| crystal | space group | functional | result |
|---|---|---|---|
| Cr₃MnP₆Te₂O₂₄ | P1 | r2SCAN+U | electron density-of-states effective mass 8.7 mₑ; effective density of states for electrons at T = 300 K 6.4e+20 per cm³; energy offset of the next same-spin conduction band 0.71 eV; ΔE from CBM to opposite-spin CBM 0.51 eV; hole effective mass 25 mₑ; effective hole mass for density of states calculations 11 mₑ |
| CoO₂F₂ | P2/c | r2SCAN+U+rVV10 | electron density-of-states effective mass 14 mₑ; effective density of states for electrons at T = 300 K 1.3e+21 per cm³; ΔE from CBM to opposite-spin CBM 0.01 eV |
| RbTeF6 | R-3m | DFT-r2SCAN | electron density-of-states effective mass 3.8 mₑ; effective density of states for electrons at T = 300 K 1.9e+20 per cm³; energy offset of the next same-spin conduction band 0.10 eV; hole effective mass 28 mₑ; effective hole mass for density of states calculations 13 mₑ; 300 K effective density of valence-band states N_V 1.2e+21 per cm³ |
| La6OsCl11 | C2/m | r2SCAN+rVV10 | electron density-of-states effective mass 11 mₑ; effective density of states for electrons at T = 300 K 9.7e+20 per cm³; energy offset of the next same-spin conduction band 0.53 eV; hole effective mass 5.4 mₑ; effective hole mass for density of states calculations 7.8 mₑ; 300 K effective density of valence-band states N_V 5.4e+20 per cm³ |
| Ba₆P₃Cl₂ | C2/m | r2SCAN+rVV10 | electron density-of-states effective mass 1.5 mₑ; effective density of states for electrons at T = 300 K 4.5e+19 per cm³; energy offset of the next same-spin conduction band 0.24 eV; hole effective mass 4.5 mₑ; effective hole mass for density of states calculations 8.4 mₑ; 300 K effective density of valence-band states N_V 6.1e+20 per cm³ |
| MnGeO3 | Pmma | r2SCAN+U | electron density-of-states effective mass 0.34 mₑ; effective density of states for electrons at T = 300 K 5e+18 per cm³; energy offset of the next same-spin conduction band 1.90 eV; hole effective mass 5.5 mₑ; effective hole mass for density of states calculations 7.8 mₑ; 300 K effective density of valence-band states N_V 5.5e+20 per cm³ |
| Na2BiF6 | P42/mnm | DFT-r2SCAN | electron density-of-states effective mass 4.3 mₑ; effective density of states for electrons at T = 300 K 2.2e+20 per cm³; energy offset of the next same-spin conduction band 0.00 eV; hole effective mass 19 mₑ; effective hole mass for density of states calculations 20 mₑ; 300 K effective density of valence-band states N_V 2.3e+21 per cm³ |
| UNa₂Br₆ | P3̄1m | r2SCAN+rVV10 | electron density-of-states effective mass 23 mₑ; effective density of states for electrons at T = 300 K 2.8e+21 per cm³; energy offset of the next same-spin conduction band 0.45 eV; effective hole mass for density of states calculations 21 mₑ; 300 K effective density of valence-band states N_V 2.4e+21 per cm³; E(VB) − E(VB−1) in the spin channel of the valence-band maximum 0.00 eV |
| TiCu₃O₄ | C2/m | r2SCAN+U | electron density-of-states effective mass 10 mₑ; effective density of states for electrons at T = 300 K 7.9e+20 per cm³; energy offset of the next same-spin conduction band 0.80 eV; hole effective mass 4.8 mₑ; effective hole mass for density of states calculations 12 mₑ; 300 K effective density of valence-band states N_V 1e+21 per cm³ |
| Tc₂PdTlO₈ | P1̄ | DFT-r2SCAN | electron density-of-states effective mass 4.7 mₑ; effective density of states for electrons at T = 300 K 2.5e+20 per cm³; energy offset of the next same-spin conduction band 0.22 eV; hole effective mass 5.2 mₑ; effective hole mass for density of states calculations 8.5 mₑ; 300 K effective density of valence-band states N_V 6.2e+20 per cm³ |
| CoBa₂N₂ | I4/mmm | DFT-r2SCAN | electron density-of-states effective mass 1.9 mₑ; effective density of states for electrons at T = 300 K 6.4e+19 per cm³; energy offset of the next same-spin conduction band 0.99 eV; hole effective mass 8.3 mₑ; effective hole mass for density of states calculations 12 mₑ; 300 K effective density of valence-band states N_V 1e+21 per cm³ |
| URb₅O₆ | C2/m | DFT-r2SCAN | electron density-of-states effective mass 12 mₑ; effective density of states for electrons at T = 300 K 1e+21 per cm³; hole effective mass 8.7 mₑ; effective hole mass for density of states calculations 8.3 mₑ; 300 K effective density of valence-band states N_V 6e+20 per cm³ |
| Ta₆InCl₁₈ | R3̄ | DFT-r2SCAN | electron density-of-states effective mass 12 mₑ; effective density of states for electrons at T = 300 K 1.1e+21 per cm³; effective hole mass for density of states calculations 10 mₑ; 300 K effective density of valence-band states N_V 8e+20 per cm³ |
| TaBa₅N₄F₂ | Amm2 | DFT-r2SCAN | electron density-of-states effective mass 2.5 mₑ; effective density of states for electrons at T = 300 K 9.8e+19 per cm³; energy offset of the next same-spin conduction band 0.01 eV; hole effective mass 3.7 mₑ; effective hole mass for density of states calculations 6.4 mₑ; 300 K effective density of valence-band states N_V 4.1e+20 per cm³ |
| Ag2NiGeS4 | P1 | DFT-r2SCAN | electron density-of-states effective mass 4.9 mₑ; effective density of states for electrons at T = 300 K 2.7e+20 per cm³; energy offset of the next same-spin conduction band 0.01 eV |
| V₂CrO₆ | P1̄ | r2SCAN+U | electron density-of-states effective mass 4.4 mₑ; effective density of states for electrons at T = 300 K 2.3e+20 per cm³; ΔE from CBM to opposite-spin CBM 0.23 eV; hole effective mass 6.0 mₑ; effective hole mass for density of states calculations 7.1 mₑ |
| RhLa₆Br₁₀ | P1̄ | r2SCAN+rVV10 | electron density-of-states effective mass 7.7 mₑ; effective density of states for electrons at T = 300 K 5.4e+20 per cm³; energy offset of the next same-spin conduction band 0.05 eV; hole effective mass 1.8 mₑ; effective hole mass for density of states calculations 1.6 mₑ; 300 K effective density of valence-band states N_V 5.3e+19 per cm³ |
| Rb₆Cl₅ | C2/m | r2SCAN+rVV10 | electron density-of-states effective mass 2.0 mₑ; effective density of states for electrons at T = 300 K 7.2e+19 per cm³; energy offset of the next same-spin conduction band 0.90 eV; hole effective mass 2.9 mₑ; effective hole mass for density of states calculations 2.8 mₑ; 300 K effective density of valence-band states N_V 1.1e+20 per cm³ |
| CoBa₂SbO₆ | C2/m | r2SCAN+U | electron density-of-states effective mass 15 mₑ; effective density of states for electrons at T = 300 K 1.4e+21 per cm³; energy offset of the next same-spin conduction band 0.00 eV; hole effective mass 6.1 mₑ; effective hole mass for density of states calculations 5.8 mₑ; 300 K effective density of valence-band states N_V 3.5e+20 per cm³ |
| V₄NaO₁₀ | P1̄ | r2SCAN+U | electron density-of-states effective mass 8.2 mₑ; effective density of states for electrons at T = 300 K 5.9e+20 per cm³; energy offset of the next same-spin conduction band 0.00 eV; ΔE from CBM to opposite-spin CBM 0.10 eV; hole effective mass 12 mₑ; effective hole mass for density of states calculations 9.0 mₑ |
| OsTlRbCl₆ | C2 | r2SCAN+rVV10 | electron density-of-states effective mass 8.7 mₑ; effective density of states for electrons at T = 300 K 6.4e+20 per cm³; energy offset of the next same-spin conduction band 0.02 eV; hole effective mass 11 mₑ; effective hole mass for density of states calculations 10 mₑ; 300 K effective density of valence-band states N_V 8.2e+20 per cm³ |
| Ca2CrMoO6 | P21/c | r2SCAN+U | electron density-of-states effective mass 2.2 mₑ; effective density of states for electrons at T = 300 K 8.4e+19 per cm³; energy offset of the next same-spin conduction band 0.19 eV; hole effective mass 3.9 mₑ; 300 K effective density of valence-band states N_V 4.8e+20 per cm³ |
| Nb₂GdO₆ | P1̄ | DFT-r2SCAN | electron density-of-states effective mass 6.6 mₑ; effective density of states for electrons at T = 300 K 4.2e+20 per cm³; ΔE from CBM to opposite-spin CBM 0.12 eV; hole effective mass 2.3 mₑ; effective hole mass for density of states calculations 3.4 mₑ |
| CoLa₂BaS₅ | I4/mcm | DFT-r2SCAN | electron density-of-states effective mass 3.1 mₑ; effective density of states for electrons at T = 300 K 1.4e+20 per cm³; energy offset of the next same-spin conduction band 0.43 eV; hole effective mass 2.0 mₑ; effective hole mass for density of states calculations 3.8 mₑ; 300 K effective density of valence-band states N_V 1.9e+20 per cm³ |